DFT results

Q: What does transition-state theory on rev-vdW-DF2//r²SCAN+rVV10 give for the reaction Mo(CO)6 → Mo(CO)5* + CO* at a full inhibitor layer of benzotriazole (bound by benzotriazole → C6H5N3*; 2.0 per nm²) on bare W(110) slab (1.48 nm² cell, gas at 10 Pa) (remark: not checked against measurements; from a constrained structure, not a true saddle; with estimated vibrations)?
A: The log10 of the backward rate constant (s⁻¹) at 250 °C is 5.3 and the log10 of the forward rate per site in s⁻¹ at 250 °C, ignoring the reverse reaction is 4.1.

Q: What does transition-state theory on r²SCAN+rVV10 give for the reaction Ru(EtCp)2 → C14H17Ru* + H* (by C-H scission, on the surface's metal atoms; Ru(EtCp)2 = bis(ethylcyclopentadienyl)ruthenium) at a full inhibitor layer of trimethoxy(propyl)silane (bound by Si(nPr)(OMe)3 → SiC5H13O2* + CH3O*; 1.7 per nm²) on bare TiN(100) (1.78 nm² cell, gas at 10 Pa) (remark: not checked against measurements; from a constrained structure, not a true saddle; other bonds change too; with estimated vibrations)?
A: The log10 of the backward rate constant (s⁻¹) at 250 °C is 12.7 and the log10 of the reactive uptake coefficient at 250 °C is -18.2.

Q: What does transition-state theory on r²SCAN+rVV10 give for the reaction RuO4 → RuO3* + O* at a full inhibitor layer of butylphosphonic acid (bound by BuPO3H2 → PC4H10O3* + ½ H2; 5.4 per nm²), less one molecule per cell, on bare Cu(111) (1.48 nm² cell, gas at 10 Pa) (remark: not checked against measurements; from a constrained structure, not a true saddle; the inhibitors move aside, over an unknown barrier; the reference layer relaxed to a lower form; the top may be a constrained point on the way into the layer; with estimated vibrations)?
A: The log10 of the backward rate constant (s⁻¹) at 250 °C is -1.3.

Task: estimate the transition-state theory on optB88-vdW//r²SCAN+rVV10 result for the reaction O-H* + Hf(NMe2)4 → O-Hf(NMe2)3* + HNMe2 (Hf(NMe2)4 = tetrakis(dimethylamido)hafnium) at a full inhibitor layer of (diethylamino)trimethylsilane (bound by SiMe3(NEt2) + H* → SiC3H9* + C4H11N; 2.5 per nm²) on amorphous HfO2 with 6.7 OH per nm² (1.19 nm² cell, gas at 10 Pa) (remark: not checked against measurements; a surface atom is drawn up, over an unknown barrier; one patch of a glass that a learned potential made; the top may be a constrained point on the way into the layer; with estimated vibrations).
Answer: log10 of the backward rate constant (s⁻¹) at 250 °C 4.9

Task: estimate the transition-state theory on rev-vdW-DF2//r²SCAN+rVV10 result for the reaction Ru(C6H6)(chd) → C12H13Ru* + H* (by C-H scission; Ru(C6H6)(chd) = (benzene)(1,3-cyclohexadiene)ruthenium) on bare Ru(0001) (1.01 nm² cell, gas at 10 Pa) (remark: this method missed its lab check on sticking probabilities; crowded by its periodic images).
Answer: log10 of the backward rate constant (s⁻¹) at 250 °C 8.8 and log10 of the reactive uptake coefficient at 250 °C 0.0

Task: estimate the transition-state theory on r²SCAN+rVV10 result for the reaction MoCl5 → MoCl4* + Cl* at a full inhibitor layer of isopropanol (bound by iPrOH → C3H7O* + ½ H2; 3.9 per nm²) on bare Mo(110) slab (1.54 nm² cell, gas at 10 Pa) (remark: not checked against measurements; other bonds change too; the inhibitors move aside, over an unknown barrier; with estimated vibrations).
Answer: log10 of the backward rate constant (s⁻¹) at 400 °C 11.6 and log10 of the forward rate per site in s⁻¹ at 400 °C, ignoring the reverse reaction 4.1

Task: estimate the transition-state theory on ωB97M-V//r²SCAN+rVV10 result for the reaction OH* + PhCOOH → C7H5O2* + H2O (PhCOOH = benzoic acid) on OH-terminated amorphous Al<sub>2</sub>O<sub>3</sub> (7.2 OH nm⁻²) (1.11 nm² cell, gas at 10 Pa) (remark: r2SCAN+rVV10 missed its lab check on sticking probabilities; a lower path may exist; an unconfirmed saddle; one patch of a glass that a learned potential made; the slab has a lower form; with estimated vibrations).
Answer: log10 of the backward rate constant (s⁻¹) at 250 °C 12.0 and log10 of the reactive uptake coefficient at 250 °C 0.0

Q: What does transition-state theory on HSE06-D3(BJ)//r²SCAN+rVV10 give for the reaction O-H* + Hf(OtBu)4 → O-Hf(OtBu)3* + tBuOH (Hf(OtBu)4 = tetrakis(tert-butoxo)hafnium) on hydroxylated m-ZrO<sub>2</sub>(-111) with 4.5 bridging OH/nm² (1.33 nm² cell, gas at 10 Pa) (remark: r2SCAN+rVV10 missed its lab check on sticking probabilities)?
A: The log10 of the backward rate constant (s⁻¹) at 250 °C is 13.0 and the log10 of the reactive uptake coefficient at 250 °C is 0.0.

Task: estimate the transition-state theory on rev-vdW-DF2//r²SCAN+rVV10 result for the reaction O-H* + Hf(MeCp)2Me2 → O-Hf(MeCp)2Me* + CH4 (Hf(MeCp)2Me2 = dimethylbis(methylcyclopentadienyl)hafnium) at a full inhibitor layer of (dimethylamino)trimethylsilane (bound by SiMe3(NMe2) + H* → SiC3H9* + C2H7N; 2.8 per nm²) on OH-terminated amorphous SiO<sub>2</sub> (4.1 OH nm⁻²) (1.45 nm² cell, gas at 10 Pa) (remark: not checked against measurements; a spectator ligand has slipped on or left its metal; from a constrained structure, not a true saddle; one patch of a glass that a learned potential made; the slab has a lower form; with estimated vibrations).
Answer: log10 of the backward rate constant (s⁻¹) at 250 °C 3.8